PBE gives the lanthanum nickel manganese sulfide La₂NiMnS₆ (Fm3̄m) (at 7.5 GPa) a density of states within about 0.2 eV of the Fermi level of 0.308 states/eV per atom, a spin polarisation near the Fermi level of -13.19 % and a largest spin moment on one atom of 3.033 μB.
rSCAN gives the hafnium chromium nitride Hf₂Cr₃N₅ (I4/mmm) (remark: not the ground state) a density of states within about 0.2 eV of the Fermi level of 0.225 states/eV per atom, a spin polarisation near the Fermi level of 1.45 % and a largest spin moment on one atom of 2.845 μB.
PBEsol gives the titanium niobium germanide Ti₂NbGe₆ (C222) (-3% biaxial strain in the (010) plane) a density of states within about 0.2 eV of the Fermi level of 0.333 states/eV per atom.
LDA+SOC gives VNbC2 (P4/mmm) (on the lattice of ZrNbC2) a density of states within about 0.2 eV of the Fermi level of 0.669 states/eV per atom and a mean Fermi velocity of 4.113 10⁵ m/s.